First-principles data

[transition-state theory on r2SCAN+rVV10] bare W(110), reaction Hf(NMe2)4 → C8H23HfN4* + H* (by C-H scission; Hf(NMe2)4 = tetrakis(dimethylamido)hafnium) at a full inhibitor layer of 2,2,6,6-tetramethyl-3,5-heptanedione (enol) (bound by Hthd → C11H19O2* + ½ H2; 1.3 per nm²), 1.48 nm² cell, gas at 10 Pa (remark: not checked against measurements; other bonds change too; with estimated vibrations): log10 of the backward rate constant (s⁻¹) at 250 °C = 3.2
[transition-state theory on r2SCAN+rVV10] bare TiN(100) slab, reaction MoOCl4 → MoOCl3* + Cl* at a full inhibitor layer of acetylacetone (enol) (bound by Hacac → C5H7O2* + ½ H2; 3.4 per nm²), less one molecule per cell,, 10 Pa gas pressure, 1.78 nm² cell (remark: not checked against measurements; from a constrained structure, not a true saddle; its electronic state is in doubt; with estimated vibrations): log10 of the backward rate constant (s⁻¹) at 400 °C = 12.6, log10 of the forward turnover frequency in s⁻¹ at 400 °C, neglecting the reverse reaction = 4.1
[transition-state theory on optB88-vdW//r2SCAN+rVV10] Ru(0001) (clean surface), reaction Hf(NMe2)4 → C8H23HfN4* + H* (by C-H scission; Hf(NMe2)4 = tetrakis(dimethylamido)hafnium) at a full inhibitor layer of ethanethiol (bound by EtSH → C2H5S* + ½ H2; 6.3 per nm²), 10 Pa gas pressure, 1.57 nm² cell (remark: not checked against measurements; a product has no bond to the surface, and might desorb; with estimated vibrations): log10 of the backward rate constant (s⁻¹) at 250 °C = -0.6
[transition-state theory on r2SCAN+rVV10] amorphous Al2O3 with 7.2 OH per nm², reaction O-H* + Mo(PhEt)2 → O-Mo(PhEt)(PhEt·H)* (Mo(PhEt)2 = bis(ethylbenzene)molybdenum) at a full inhibitor layer of (dimethylamino)trimethylsilane (bound by SiMe3(NMe2) + H* → SiC3H9* + C2H7N; 2.7 per nm²), less one molecule per cell,, 1.11 nm² cell, gas at 10 Pa (remark: not checked against measurements; one patch of a glass that a learned potential made; the slab has a lower form; with estimated vibrations): log10 of the backward rate constant (s⁻¹) at 250 °C = 9.8
[transition-state theory on optB88-vdW//r2SCAN+rVV10] amorphous HfO2 with 6.7 OH/nm², reaction [C4H9S]* + HfI4 → I* + [C4H9S]HfI3 at a full inhibitor layer of butanethiol (bound by BuSH + OH* → C4H9S* + H2O; 3.3 per nm²), 10 Pa gas pressure, 1.19 nm² cell (remark: not checked against measurements; from a constrained structure, not a true saddle; in the adsorbed product the ligand only bridges to the surface; one patch of a glass that a learned potential made; with estimated vibrations): log10 of the backward rate constant (s⁻¹) at 250 °C = 9.6
[transition-state theory on rev-vdW-DF2//r2SCAN+rVV10] Mo(110) (clean surface), reaction InCp → In* + C5H5* (InCp = (cyclopentadienyl)indium), 10 Pa gas pressure, 1.12 nm² cell (remark: this method missed its lab check on sticking probabilities; a higher saddle may lie on the way): log10 of the backward rate constant (s⁻¹) at 250 °C = 1.0, log10 of the reactive uptake coefficient at 250 °C = 0.0